Crystal & Symmetry & Case & Method & Result \\
\hline
CdSr2PSb & Cmc2_1 & lattice fixed to that of Sr2CdAsSb & mBJ & computed minimum direct band gap 1.052 eV \\
CdCa4Te5 & I4/mmm & - & DFT-PBEsol & atomic volume 30.4 Å³ per atom \\